Simulation summary

quaternary Heusler AlCoFeTi, (110) surface plane, nonmagnetic calculation / r²SCAN / surface energy γ 2.98 J m⁻²
NiCu16ZnGe6 (Pm), (001) surface, no spin / r²SCAN / surface energy γ 1.05 J m⁻²
pseudobrookite TiGa$_{2}$O$_{5}$, (001) surface plane / r²SCAN / surface energy γ 1.09 J m⁻²
Au$_{2}$ZnGeO$_{4}$ (I$\bar{4}$2d, tetragonal), (112) surface plane / r²SCAN (remark: may be polar) / surface energy γ 0.92 J m⁻²
Ac3P2S (Immm), (105) surface / r2SCAN+rVV10 / surface energy γ 0.96 J m⁻²
SrBa$_{3}$Ge$_{2}$ (P2$_{1}$/m, monoclinic), (001) surface plane / r²SCAN / surface energy γ 0.48 J m⁻²
Hg3Cd8MoAsTe8Se3 (P1), (100) surface / r2SCAN+rVV10 / surface energy γ 0.33 J m⁻²
CuHg8Cd7O16 (C2/m), (010) surface / r²SCAN (remark: may be polar) / surface energy γ 0.78 J m⁻²